DFT results

## SnRbBr3 (space group Pm-3m)
DFT-PBE results
hole effective mass (harmonic mean over directions): 0.057 m_0

## HfTiSi2 (space group Cmmm)
optB86b-vdW results
volume per atom: 16.0 Å3/atom

## Mo2NbTaS8 (space group Pm), 1 + 1 superlattice
r²SCAN+D3(BJ) results
volume per atom: 18.5 Å3/atom

## AgNaCl2 (space group P4/mmm), 1 + 1 superlattice
DFT-PBEsol results
average high-frequency dielectric constant: 4.022
orientationally averaged refractive index in the long-wavelength limit: 2.006

## BAlSbAs (space group Pm), 1 + 1 superlattice
DFT-PBEsol results
volume per atom: 20.5 Å3/atom

## YScIn (space group P3m1), 2 + 2 superlattice
LAK results
remark: doubtful: it includes the strain energy of another functional's geometry
enthalpy of formation: -0.41 eV per atom

## AuCsO (space group Cmcm)
HSE06@PBE results
calculated band gap Eg: 2.50 eV

## SnVS4 (space group P-3m1)
PBE+D3(BJ) results
net spin moment: 0.17 μ_B/atom

## SbGaSe2S, sheet, two layers, turned 180°, Se over Sb
HSEsol results
remark: doubtful
E_vac − E_CBM: 4.70 eV

## Al4IrNiCo2 (space group P4/mmm), 1 + 1 superlattice
DFT-PBEsol results
enthalpy of formation: -0.70 eV per atom

## InAlSc2N4 (space group I-4m2), 1 + 1 superlattice
DFT-PBEsol results
enthalpy of formation: -1.21 eV per atom

## BiMgLi (space group P4/nmm)
DFT-PBE results
DOS within ~0.4 eV of EF: 0.203 states/eV per atom

## Sn3HfSe4S4 (space group R-3m), 2 + 2 superlattice
DFT (r2SCAN) results
crystal density: 5.347 g cm⁻³
mean nearest-neighbor separation: 2.624 Å
a-axis lattice constant: 7.571 Å
c-axis lattice parameter: 36.74 Å
mean S–neighbor distance (3 nearest neighbors): 2.591 Å
mean Se–neighbor distance (3 nearest neighbors): 2.701 Å

## Ta2NbTiSi8 (space group C222), 1 + 1 superlattice
DFT (r2SCAN) results
enthalpy of formation: -0.48 eV per atom

## GaIn2As3 (space group I-4m2)
PET-OMat-S (machine-learned potential) results
enthalpy of formation: -0.25 eV per atom

## CsLuSeS (space group P21/m), 2 + 2 superlattice
DFT (r2SCAN) results
volume per atom: 29.6 Å3/atom

## FeRuNbSc (space group P4mm)
DFT-PBEsol results
volume per atom: 14.9 Å3/atom

## CdCl2, 2D slab, two layers, turned 180°, Cl over Cd
PBE+D3(BJ) results
E_vac − E_CBM: 4.22 eV

## CoCl2, sheet, two layers, turned 180°, Cl over a deeper Cl
hybrid DFT (HSE06) results
net spin moment: 1.00 μ_B/atom

## SnIn (space group P3m1), 2 + 2 superlattice
DFT-PBEsol results
DOS within ~0.4 eV of EF: 0.495 states/eV per atom

## NiCoGeSi (space group Pm)
DFT (r2SCAN) results
DOS within ~0.4 eV of EF: 0.338 states/eV per atom

## In2AlGaSb4 (space group Pm), 2 + 2 superlattice
DFT (r2SCAN) results
volume per atom: 32.2 Å3/atom

## MoZrN2 (space group P-6m2)
PW91 results
volume per atom: 12.9 Å3/atom

## MoSe2, 2D slab, two layers, parallel, Se over Se
DFT (LDA) results
calculated band gap Eg: 1.43 eV